According to PBE+D3(BJ), ordered Hf₀.₅Zr₀.₅S₀.₇₅Se₁.₂₅ in P3m1 (+1% biaxial strain in the (0001) plane) (remark: doubtful: the gap is so narrow that the bands may be inverted) has a hole effective mass m_h* harmonically averaged over directions of 0.259 m_e.
According to revPBE, cubic Laves phase LaAl2 in Fd-3m (at 4.5 GPa) has an electronic DOS in a window of about ±0.2 eV centered on the Fermi energy of 0.584 states/eV per atom.